Crystal & System & Functional & Remark & Result \\
\hline
B1 magnesium oxide & ($\mathrm{V_{O}}$–$\mathrm{Li_{Mg}}$) defect complex, ground-state configuration in each charge state & HSE06 & not checked against measurements & acceptor ionization energy (0/−1) 4.45 eV; pressure coefficient of the (0/-1) charge transition level with respect to the valence band edge 10 meV/GPa; rate of change with pressure of E$_C$ − E$_T$ for the (0/-1) level 55 meV/GPa \\
gaseous [AlMe2(SH)]2 & - & PBE0-D3(BJ) & - & μ 1.45 D; E(HOMO) -7.73 eV; calculated E$_{LUMO}$ − E$_{HOMO}$ 7.09 eV; zero point energy 431.0 kJ/mol; molar entropy under standard conditions of pressure, 298 K 516 J/(mol K); harmonic vibrational frequency of the most intense IR band 716 cm-1 \\